Simulation summary

V3Ta2P2 in C2/m was studied in r²SCAN, where its volume equals 14.0 A^3/atom. Within r²SCAN, Ba2PO4Br in P21/c is found to have a minimum P–O interatomic distance of 1.53 Å, a minimum Ba–O interatomic distance of 2.64 Å and a minimum Ba–Br interatomic distance of 3.42 Å. ZrTaCr in Imma was studied in r²SCAN, where its unscreened intraband plasma energy equals 3.36 eV, its minimum unscreened plasma energy over polarizations equals 3.21 eV, its lowest volume plasmon energy E_p equals 9.34 eV, its plasmonic figure of merit −ε′/ε″ at 633 nm equals 0.12, its opaque-surface solar absorptance α_sol equals 39 % and its visible light transmittance of a 10 nm film equals 17 %. MgRh3S6O24 in R3 was studied in HSE06, where its highest Rh on-site moment magnitude within atom-centered spheres equals 0.50 μB. SnVTiC in P-3m1 was studied in r²SCAN, where its worst-axis ρ_0λ equals 53.4 ×10⁻¹⁶ Ω m². TiAgRbTe3 in P21/m was studied in r²SCAN+rVV10, where its minimum Ti–Te interatomic distance equals 2.71 Å, its minimum Ag–Te interatomic distance equals 2.75 Å and its minimum Rb–Te interatomic distance equals 3.60 Å. Within r²SCAN+U, MoBaF6 in R-3 (remark: elastically unstable) is found to have an elastic stiffness constant C11 of 6.4 GPa, an elastic stiffness constant C12 of 13.9 GPa, an elastic stiffness constant C13 of 6.2 GPa, an elastic stiffness constant C33 of 24.2 GPa, an elastic stiffness constant C44 of 8.6 GPa and an elastic stiffness constant C14 of -1.0 GPa. Within r²SCAN, PbZnUO5 in C2/c is found to have a hole effective mass along b of 3.2 m₀, a hole effective mass at 7° from the a axis of 3.3 m₀ and a hole effective mass at 7° from the c* axis of 11 m₀. VCoGa in P63/mmc was studied in r²SCAN, where its interband part of Im ε(ω) at a photon energy of 0.5 eV equals 60, its interband part of Im ε(ω) at a photon energy of 0.75 eV equals 72, its interband part of Im ε(ω) at a photon energy of 1 eV equals 56, its interband part of Im ε(ω) at a photon energy of 1.25 eV equals 42, its interband part of Im ε(ω) at a photon energy of 1.5 eV equals 37 and its interband part of Im ε(ω) at a photon energy of 2 eV equals 21. Ag9LaCa2 in R-3m was studied in r²SCAN, where its reflectivity at 450 nm equals 59 %, its reflectivity at 550 nm equals 74 %, its reflectivity at 633 nm equals 76 % and its reflectivity at 650 nm equals 76 %. Co3Ni2CuS8 in R3m was studied in r²SCAN, where its electron occupation of the 3d subshell per copper atom equals 9.6, its Cu 3d-band center vs. E_F (occupied states) equals -2.98 eV, its electron occupation of the 3d subshell per nickel atom equals 8.6, its Ni 3d-band center vs. E_F (occupied states) equals -2.46 eV, its electron occupation of the 3d subshell per cobalt atom equals 7.7 and its Co 3d-band center vs. E_F (occupied states) equals -2.04 eV. TmMnGe in P-62m was studied in r²SCAN, where its interband part of Im ε(ω) at a photon energy of 3 eV equals 12 and its interband part of Im ε(ω) at a photon energy of 5 eV equals 9.2.